La$_2$Ru$_2$Ge$_2$C (space group C2/m, #12) / r²SCAN / elastic constant (C11): 200 GPa / elastic constant (C12): 62.8 GPa / elastic constant (C13): 43.7 GPa / elastic constant (C22): 194 GPa / elastic constant (C23): 84.6 GPa / elastic constant (C33): 138 GPa
SrPdSn$_6$ (space group Amm2, #38) / r²SCAN / elastic constant (C11): 82.9 GPa / elastic constant (C12): 32.8 GPa / elastic constant (C13): 35.7 GPa / elastic constant (C22): 72.5 GPa / elastic constant (C23): 33.1 GPa / elastic constant (C33): 52.6 GPa
CoTi(PO$_4$)$_2$ (space group P-1, #2) / r2SCAN+U / elastic constant (C24): 1.7 GPa / elastic constant (C25): 6.5 GPa / elastic constant (C26): 1.0 GPa / elastic constant (C34): 2.3 GPa / elastic constant (C35): -9.2 GPa / elastic constant (C36): 3.5 GPa
BiCrO$_4$ (space group P2/c, #13) / r2SCAN+U+rVV10 / elastic constant (C46): -8.4 GPa
MnAuSb$_2$ (space group Pm, #6) / r²SCAN / elastic constant (C46): 0.2 GPa
Ca2ZnAsP (space group Cmc21) / r²SCAN / elastic constant (C11): 134 GPa / elastic constant (C12): 35.3 GPa / elastic constant (C13): 32.1 GPa / elastic constant (C22): 95.9 GPa / elastic constant (C23): 35.4 GPa / elastic constant (C33): 79.7 GPa
MoMnNi$_2$P$_4$ (space group Pmm2, #25) / r²SCAN / elastic constant (C11): 263 GPa / elastic constant (C12): 112 GPa / elastic constant (C13): 100 GPa / elastic constant (C22): 298 GPa / elastic constant (C23): 111 GPa / elastic constant (C33): 271 GPa
Pd$_6$Al$_5$ (space group Immm, #71) / r²SCAN / elastic constant (C44): 52.0 GPa / elastic constant (C55): 13.8 GPa / elastic constant (C66): 70.6 GPa
WO2F2 (space group Pmc21) / r2SCAN+rVV10 (remark: elastically unstable) / elastic constant (C44): 31.6 GPa / elastic constant (C55): -1.2 GPa / elastic constant (C66): -1.2 GPa
CaYZn4 (space group Immm) / r²SCAN / elastic constant (C11): 131 GPa / elastic constant (C12): 40.5 GPa / elastic constant (C13): 42.0 GPa / elastic constant (C22): 71.0 GPa / elastic constant (C23): 38.3 GPa / elastic constant (C33): 127 GPa
Th$_2$(BO$_4$)(PO$_4$) (space group P2$_1$/c, #14) / r²SCAN / elastic constant (C46): -6.9 GPa
BiInSeS2 (space group P21/m) / r2SCAN+rVV10 / elastic constant (C44): 28.2 GPa / elastic constant (C55): 10.7 GPa / elastic constant (C66): 21.5 GPa / elastic constant (C15): -7.6 GPa / elastic constant (C25): -0.1 GPa / elastic constant (C35): -6.6 GPa